DFT results

| crystal | symmetry | theory | remark | enthalpy of mixing ΔH_mix from the Pnnm end members WSSe and MoSSe [meV atom⁻¹] |
|---|---|---|---|---|
| MoW₃S₄Se₄ | No. 6 | GFN1-xTB (tight binding) | doubtful: it includes the strain energy of another functional's geometry | -23.13 |
| MoWS₂Se₂ | No. 10 | LDA (VWN) | doubtful: it includes the strain energy of another functional's geometry | -1.809 |